Calculated properties

Formula	System	Functional	Remark	Core-level Hf 4f7/2 binding-energy shift (relative to the substrate's own line) [eV]
bare monoclinic HfO2(-111)	surface Hf atom (bonded to 6 O, and to I of the adsorbate; 1.4 Å below the adsorbate-free surface's top heavy atom; one of 4 alike) beside intact adsorbed HfI4, coverage 0.76 per nm²	PBEsol ΔSCF on r2SCAN+rVV10 geometries	its lab check passed, but had no case like this; less sure for a transition metal in a compound	-0.17